{"compound": "niobium selenide NbSe3", "space_group": "P21/m", "method": "HSEsol", "B0 [GPa]": 35}